DFT results

| Formula | Symmetry | System | Functional | Computed minimum direct energy gap [eV] | measured |
|---|---|---|---|---|---|
| zinc blende indium(III) arsenide | - | - | PBE0 | 0.519 | band gap 0.35 eV (zincblende, 300 K) |
| ordered Si0.5Ge0.5 | Pmma, no. 51 | at 6 GPa | HSE06 | 1.064 | - |
| rock-salt CaS | Fm-3m | - | r2SCAN | 3.647 | smallest direct gap 5.3 eV |
| HfO2 (hafnium dioxide) | Pca21, no. 29 | -1.2% biaxial strain in the (001) plane | HSE06@PBE | 6.446 | unstrained HfO2 (phase not stated): smallest direct gap 5.9 eV |